Computed values

ordered Mg0.75Cd0.25O [Cmmm] was studied in SevenNet-0 (machine-learned potential), where its VRH shear modulus G equals 67.20 GPa, its Young's modulus E in the Hill approximation equals 175.1 GPa, its Poisson's ratio from the Hill-averaged bulk and shear moduli equals 0.303, its v_L (polycrystal) equals 7.026 km s⁻¹, its transverse elastic wave velocity in the polycrystal equals 3.738 km s⁻¹ and its θ_D from the mean sound velocity equals 563.2 K.
Within PET-OMAD-S (machine-learned potential), ordered K0.25Na0.25Li0.5BeSb0.25P0.75 [Cm] is found to have a VRH shear modulus G of 26.08 GPa, a Young's modulus E in the Hill approximation of 66.00 GPa, an ω_max(Γ) of the simulation cell of 656.1 cm⁻¹, a Poisson's ratio from the Hill-averaged bulk and shear moduli of 0.265, a v_L (polycrystal) of 5.601 km s⁻¹ and a transverse elastic wave velocity in the polycrystal of 3.167 km s⁻¹.
Within PET-MAD-S 1.6 (machine-learned potential), Ca3SnGe2Te6 [P1] is found to have a VRH shear modulus G of 22.61 GPa, a Young's modulus E in the Hill approximation of 55.39 GPa, an ω_max(Γ) of the simulation cell of 179.7 cm⁻¹, a ΔH_mix relative to CaGeTe2 (Pm) and CaSnTe2 (Pm) of 2.114 meV/atom, a Poisson's ratio from the Hill-averaged bulk and shear moduli of 0.225 and a v_L (polycrystal) of 3.550 km s⁻¹.
Ti2ZnSi [P4/mmm] was studied in SevenNet-0 (machine-learned potential), where its VRH shear modulus G equals 55.12 GPa, its Young's modulus E in the Hill approximation equals 144.5 GPa, its c11 equals 190.0 GPa, its c12 equals 95.05 GPa, its c13 equals 83.36 GPa and its c33 equals 243.4 GPa.
Nb3VCN2 [Immm] was studied in MACE-MPA-0 (machine-learned potential), where its VRH shear modulus G equals 117.2 GPa, its Young's modulus E in the Hill approximation equals 307.0 GPa, its Poisson's ratio from the Hill-averaged bulk and shear moduli equals 0.310, its v_L (polycrystal) equals 7.520 km s⁻¹, its transverse elastic wave velocity in the polycrystal equals 3.949 km s⁻¹ and its θ_D from the mean sound velocity equals 579.7 K.
Within PET-OMat-S (machine-learned potential), Hg3Mg2Zn2Se7 [P1] is found to have a VRH shear modulus G of 17.73 GPa, a Young's modulus E in the Hill approximation of 47.09 GPa, an ω_max(Γ) of the simulation cell of 271.4 cm⁻¹, a ΔH_mix relative to Hg3Zn4Se7 (R3) and Hg3Mg4Se7 (R3) of 2.229 meV/atom, a Poisson's ratio from the Hill-averaged bulk and shear moduli of 0.328 and a v_L (polycrystal) of 3.468 km s⁻¹.
Within PET-MAD-S 1.6 (machine-learned potential), AlGa3N2AsSb [Pmm2] is found to have a VRH shear modulus G of 38.27 GPa, a Young's modulus E in the Hill approximation of 101.3 GPa, an ω_max(Γ) of the simulation cell of 538.5 cm⁻¹, a Poisson's ratio from the Hill-averaged bulk and shear moduli of 0.323, a v_L (polycrystal) of 5.152 km s⁻¹ and a transverse elastic wave velocity in the polycrystal of 2.634 km s⁻¹.
Ba2FeO2F2 [I4/mmm] was studied in HSE06, where its VRH shear modulus G equals 37.84 GPa, its Young's modulus E in the Hill approximation equals 98.87 GPa, its c11 equals 129.4 GPa, its c12 equals 88.82 GPa, its c13 equals 50.45 GPa and its c33 equals 132.9 GPa.
Cu2TeBr6 [R-3] was studied in optPBE-vdW, where its VRH shear modulus G equals 7.04 GPa, its Young's modulus E in the Hill approximation equals 18.24 GPa, its c11 equals 34.61 GPa, its c12 equals 13.50 GPa and its c13 equals 6.58 GPa.
SrAu2MgSn [I-4m2] was studied in PET-MAD-S 1.6 (machine-learned potential), where its VRH shear modulus G equals 21.13 GPa, its Young's modulus E in the Hill approximation equals 57.33 GPa, its c11 equals 89.55 GPa, its c12 equals 43.79 GPa, its c13 equals 61.74 GPa and its c33 equals 90.49 GPa.
ordered Mg0.4Cd0.2Zn0.4O [R3m] was studied in PET-OMat-S (machine-learned potential), where its VRH shear modulus G equals 41.55 GPa, its Young's modulus E in the Hill approximation equals 110.9 GPa, its c11 equals 167.2 GPa, its c12 equals 87.27 GPa, its c13 equals 73.75 GPa and its c33 equals 205.4 GPa.
La2Fe2MnRhSi4 [C222] was studied in PET-OMat-S (machine-learned potential), where its VRH shear modulus G equals 66.10 GPa, its Young's modulus E in the Hill approximation equals 164.9 GPa, its ω_max(Γ) of the simulation cell equals 403.9 cm⁻¹, its ΔH_mix relative to LaFeRhSi2 (I-4m2) and LaFeMnSi2 (I-4m2) equals 5.236 meV/atom, its Poisson's ratio from the Hill-averaged bulk and shear moduli equals 0.247 and its v_L (polycrystal) equals 5.489 km s⁻¹.